Computed values

Compound  Theory  Remark  Result
P6/mmm AlB2(0001) on P63/mmc WB2(0001)  r2SCAN+rVV10  -  ideal work of separation (W_sep) 6.14 J/m2; shortest film–substrate distance 2.43 Å; contact potential difference (CPD) 0.724 eV
tetragonal BaTiO3(110)/CsS(011) interface  r2SCAN+rVV10  -  ideal work of separation (W_sep) 0.570 J/m2; shortest film–substrate distance 2.75 Å
MgB2(10-10)/W5Si3(110) interface  r2SCAN+rVV10  -  ideal work of separation (W_sep) 4.75 J/m2; shortest film–substrate distance 2.05 Å; contact potential difference (CPD) 0.125 eV
interface between Nb(110) and Sr2TiO4(001) (K2NiF4 structure)  r2SCAN+rVV10  this method failed a lab check: a work of adhesion's change between two substrates  separation work 1.37 J/m2; work of adhesion Wad (at most 2γ_metal) 1.37 J/m2; Young–Dupré contact angle 117 °
AgAlSe2(101)/TiO2(110) (P4_2/mnm) interface  r2SCAN+rVV10  -  ideal work of separation (W_sep) 0.884 J/m2; shortest film–substrate distance 1.84 Å; interface dipole 1.10 eV
Na2O(111)/MgCN2(01-12) interface  r2SCAN+rVV10  -  ideal work of separation (W_sep) 0.465 J/m2; shortest film–substrate distance 2.00 Å; interface dipole -1.80 eV
AlF3(0001)/rhombohedral Al2O3(0001) interface, lattice match 2  r2SCAN+rVV10  -  ideal work of separation (W_sep) 1.03 J/m2; shortest film–substrate distance 1.77 Å; interface dipole 1.05 eV
P-3m1 PtSe2(0001) on P63mc ZnS(0001)A [4H polytype]  r2SCAN+rVV10  this method failed a lab check: work of separation  ideal work of separation (W_sep) 0.286 J/m2
Ge2Sb2Te5(0001)/AlSb(111)B interface  r2SCAN+rVV10  -  ideal work of separation (W_sep) 0.469 J/m2; shortest film–substrate distance 2.68 Å; interface dipole -0.273 eV
P63/mmc WB2(10-12) on Fm-3m SrS(100)  r2SCAN+rVV10  this method failed a lab check: work of separation  ideal work of separation (W_sep) 0.991 J/m2
Li3Sb(110)/OsSi(110) interface  r2SCAN+rVV10  -  ideal work of separation (W_sep) 2.02 J/m2; shortest film–substrate distance 2.46 Å; interface dipole -1.68 eV
YB12(110)/cubic CuI(110) interface  r2SCAN+rVV10  this method failed a lab check: work of separation  ideal work of separation (W_sep) 1.38 J/m2
BaNb4O6(001)/CuAl2(110) interface  r2SCAN+rVV10  -  ideal work of separation (W_sep) 1.39 J/m2; shortest film–substrate distance 1.82 Å; contact potential difference (CPD) -3.44 eV
NaBiO3(0001)/Cr2O3(01-12) interface  r2SCAN+rVV10  -  ideal work of separation (W_sep) 1.06 J/m2; shortest film–substrate distance 1.84 Å; interface dipole -1.53 eV
YCuO2(10-10)/SrSiO3(100) interface, lattice match 2  r2SCAN+rVV10  -  ideal work of separation (W_sep) 0.719 J/m2; shortest film–substrate distance 2.37 Å; interface dipole 1.91 eV
La2TiO5(001)/MoO3(100) interface  r2SCAN+rVV10  -  ideal work of separation (W_sep) 0.429 J/m2; shortest film–substrate distance 2.49 Å; interface dipole -1.39 eV
Pt(100)/AgAuF4(100) interface  r2SCAN+rVV10  this method failed a lab check: work of separation  ideal work of separation (W_sep) 0.945 J/m2
P63mc AlN(11-20) on R-3 MgTiO3(01-12)  r2SCAN+rVV10  -  ideal work of separation (W_sep) 3.13 J/m2; shortest film–substrate distance 1.80 Å; interface dipole 0.586 eV
Pnnm Zr2Se(010) on R-3m PtCoO2(0001)  r2SCAN+rVV10  -  ideal work of separation (W_sep) 5.84 J/m2; shortest film–substrate distance 2.37 Å; contact potential difference (CPD) -1.59 eV
interface between Fe(110) and Nb2O5(110) (B-type pentoxide structure)  r2SCAN+rVV10  this method failed a lab check: a work of adhesion's change between two substrates  separation work 1.62 J/m2; work of adhesion Wad (at most 2γ_metal) 1.62 J/m2; Young–Dupré contact angle 115 °
Zn2SnO4(100) [spinel (110)]/La2O2Te(103) interface  r2SCAN+rVV10  -  ideal work of separation (W_sep) 1.42 J/m2; shortest film–substrate distance 2.37 Å; interface dipole 0.462 eV
YNi2(111)/trigonal La2O3(0001) interface  r2SCAN+rVV10  this method failed a lab check: work of separation  ideal work of separation (W_sep) 1.60 J/m2
Fm-3m NaBr(100) on F-43m AgI(100)  r2SCAN+rVV10  -  ideal work of separation (W_sep) 0.204 J/m2; shortest film–substrate distance 2.81 Å; interface dipole -0.991 eV
Fm-3m NbN(100) on P63/mmc Dy(0001)  r2SCAN+rVV10  -  ideal work of separation (W_sep) 2.74 J/m2; shortest film–substrate distance 2.30 Å; contact potential difference (CPD) -0.188 eV